First-principles data

Within CCSD(T)//ωB97X-D3(BJ), gaseous WBr6 (name: tungsten hexabromide) (remark: not checked against measurements) is found to have a vertical ionization energy of 9.78 eV, an adiabatic ionization energy (the cation is rearranged) of 8.83 eV, a vertical electron affinity of 4.01 eV, an adiabatic electron affinity of 4.25 eV and an anion vertical detachment energy of 4.20 eV. Within B2GP-PLYP-D3(BJ)//ωB97X-D3(BJ), gaseous SbCl2(OiPr) (name: dichloro(isopropoxo)antimony) (remark: not checked against measurements) is found to have a vertical ionization energy of 10.45 eV, an adiabatic electron affinity of 1.44 eV and an anion vertical detachment energy of 3.22 eV. gaseous S(NMe2)2 (name: bis(dimethylamido)sulfur) was studied in B2GP-PLYP-D3(BJ)//ωB97X-D3(BJ) (remark: not checked against measurements), where its vertical ionization energy equals 8.08 eV and its adiabatic ionization energy equals 7.17 eV. gaseous NbF4(NEtMe) (name: (ethylmethylamido)tetrafluoroniobium) was studied in B2GP-PLYP-D3(BJ)//ωB97X-D3(BJ) (remark: not checked against measurements), where its vertical ionization energy equals 10.02 eV, its vertical electron affinity equals 0.59 eV, its adiabatic electron affinity equals 1.53 eV and its anion vertical detachment energy equals 2.00 eV. Within B2GP-PLYP-D3(BJ)//ωB97X-D3(BJ), gaseous Ti(GeH3)(NMe2)3 (name: tris(dimethylamido)(germyl)titanium) (remark: not checked against measurements) is found to have a vertical ionization energy of 7.80 eV, an adiabatic ionization energy of 7.19 eV, a vertical electron affinity of -0.46 eV, an adiabatic electron affinity of 0.55 eV and an anion vertical detachment energy of 1.15 eV. Within PBE0-D3(BJ)//ωB97X-D3(BJ), gaseous TiH(iPr)3 (name: hydridotriisopropyltitanium) (remark: not checked against measurements) is found to have a vertical ionization energy of 7.99 eV, an adiabatic ionization energy (the cation is rearranged) of 5.52 eV, a vertical electron affinity of 0.30 eV, an adiabatic electron affinity of 0.84 eV and an anion vertical detachment energy of 1.08 eV. gaseous V(NtBu)Br3 (name: tribromo(tert-butylimido)vanadium) was studied in B2GP-PLYP-D3(BJ)//ωB97X-D3(BJ) (remark: not checked against measurements; the double hybrid and the other functionals disagree; spin-contaminated), where its vertical ionization energy equals 11.04 eV, its adiabatic electron affinity equals 1.51 eV and its anion vertical detachment energy equals 1.81 eV. gaseous AlMe2(hmds) (name: (bis(trimethylsilyl)amido)dimethylaluminium) was studied in ωB97M-V//ωB97X-D3(BJ), where its vertical ionization energy equals 8.46 eV. gaseous Cu(dmae)2 (name: bis(2-dimethylaminoethoxo)copper) was studied in r2SCAN-D4//ωB97X-D3(BJ) (remark: not checked against measurements), where its vertical ionization energy equals 6.38 eV, its adiabatic ionization energy equals 6.05 eV and its adiabatic electron affinity (the anion is rearranged) equals 0.71 eV. gaseous TiCl4(AsH3) (name: (arsine)tetrachlorotitanium) was studied in CCSD(T)//ωB97X-D3(BJ) (remark: not checked against measurements), where its vertical ionization energy equals 10.09 eV and its adiabatic ionization energy equals 9.33 eV. gaseous Cu(nacnac)(PF3) (name: (N,N'-dimethyl-2,4-pentanediiminato)(trifluorophosphine)copper) was studied in r2SCAN-D4//ωB97X-D3(BJ) (remark: not checked against measurements), where its vertical ionization energy equals 6.79 eV, its adiabatic ionization energy equals 6.71 eV, its adiabatic electron affinity equals 0.09 eV and its anion vertical detachment energy equals 2.44 eV. Within CCSD(T)//ωB97X-D3(BJ), gaseous Ag(MeCp) (name: (methylcyclopentadienyl)silver) (remark: not checked against measurements) is found to have a vertical ionization energy of 7.40 eV, an adiabatic ionization energy of 7.03 eV, a vertical electron affinity of 1.13 eV, an adiabatic electron affinity of 1.27 eV and an anion vertical detachment energy of 1.52 eV. Within CCSD(T)//ωB97X-D3(BJ), gaseous WF4Cl2 (name: dichlorotetrafluorotungsten) (remark: not checked against measurements) is found to have a vertical ionization energy of 12.53 eV, an adiabatic ionization energy of 11.27 eV, a vertical electron affinity of 3.43 eV, an adiabatic electron affinity of 3.74 eV and an anion vertical detachment energy of 4.06 eV. gaseous NbCl5(py) (name: pentachloro(pyridine)niobium) was studied in B2GP-PLYP-D3(BJ)//ωB97X-D3(BJ) (remark: not checked against measurements), where its vertical ionization energy equals 10.36 eV, its adiabatic ionization energy equals 9.35 eV, its vertical electron affinity equals 2.28 eV, its adiabatic electron affinity equals 2.69 eV and its anion vertical detachment energy equals 2.88 eV. Within PBE0-D3(BJ)//ωB97X-D3(BJ), gaseous Te(tBu)Cl (name: (tert-butyl)chlorotellurium) (remark: not checked against measurements) is found to have a vertical ionization energy of 7.96 eV, an adiabatic ionization energy of 7.87 eV, a vertical electron affinity of 0.41 eV, an adiabatic electron affinity of 1.49 eV and an anion vertical detachment energy of 2.52 eV. gaseous NbCl5(SMe2) (name: pentachloro(dimethyl sulfide)niobium) was studied in ωB97M-V//ωB97X-D3(BJ) (remark: not checked against measurements), where its vertical ionization energy equals 9.92 eV, its vertical electron affinity equals 2.75 eV, its adiabatic electron affinity equals 3.18 eV and its anion vertical detachment energy equals 3.42 eV. gaseous FeCpMe(CO)2 (name: dicarbonyl(cyclopentadienyl)(methyl)iron) was studied in r2SCAN-D4//ωB97X-D3(BJ) (remark: not checked against measurements), where its vertical ionization energy equals 7.69 eV, its adiabatic ionization energy equals 7.52 eV and its anion vertical detachment energy equals 0.95 eV. gaseous MoEtCl4 (name: tetrachloro(ethyl)molybdenum) was studied in CCSD(T)//ωB97X-D3(BJ) (remark: not checked against measurements), where its vertical ionization energy equals 8.64 eV, its adiabatic ionization energy (the cation is rearranged) equals 7.97 eV, its vertical electron affinity equals 3.17 eV, its adiabatic electron affinity equals 3.63 eV and its anion vertical detachment energy equals 3.80 eV. gaseous Mo(CO)(PMe3) (name: carbonyl(trimethylphosphine)molybdenum) was studied in CCSD(T)//ωB97X-D3(BJ) (remark: not checked against measurements), where its vertical ionization energy equals 6.13 eV and its vertical electron affinity equals 0.69 eV. gaseous BMe(NMe2)2 (name: bis(dimethylamino)(methyl)borane) was studied in CCSD(T)//ωB97X-D3(BJ), where its vertical ionization energy equals 7.75 eV. gaseous BMe2(dmae) (name: (2-dimethylaminoethoxy)dimethylborane) was studied in CCSD(T)//ωB97X-D3(BJ) (remark: not checked against measurements), where its vertical ionization energy equals 8.74 eV and its adiabatic ionization energy (the cation is in loosely held pieces) equals 7.71 eV. gaseous CoFCl(tmeda) (name: chlorofluoro(tetramethylethylenediamine)cobalt) was studied in ωB97M-V//ωB97X-D3(BJ) (remark: not checked against measurements), where its vertical ionization energy equals 8.03 eV, its adiabatic ionization energy equals 7.70 eV, its adiabatic electron affinity (the anion is in loosely held pieces) equals 0.31 eV and its anion vertical detachment energy (the anion is in loosely held pieces) equals 2.59 eV. Within r2SCAN-D4//ωB97X-D3(BJ), gaseous NiCl2(tmeda) (name: dichloro(tetramethylethylenediamine)nickel) (remark: not checked against measurements) is found to have a vertical ionization energy of 7.91 eV, a vertical electron affinity of 0.55 eV, an adiabatic electron affinity (the anion is rearranged) of 0.85 eV and an anion vertical detachment energy (the anion is rearranged) of 2.00 eV. gaseous P(SMe)3 (name: tris(methanethiolato)phosphine) was studied in r2SCAN-D4//ωB97X-D3(BJ) (remark: not checked against measurements), where its vertical ionization energy equals 7.95 eV, its adiabatic ionization energy equals 7.47 eV, its adiabatic electron affinity equals 0.32 eV and its anion vertical detachment energy equals 1.62 eV.